DFT results

- surface reaction RuO(CH$_{2}$CHCH$_{2}$)_ads → RuO_ads + CH$_{2}$CHCH$_{2}$_ads over Ru(0001): rev-vdW-DF2 stretched Ru-C bond length in the TS geometry (bond breaking) 3.55 angstrom, absolute value of the transition-state imaginary frequency, frozen slab 23 1/cm, transition-state net Bader charge of the adsorbate -0.83 e, ZPE correction to E$_{a}$,fwd -0.03 eV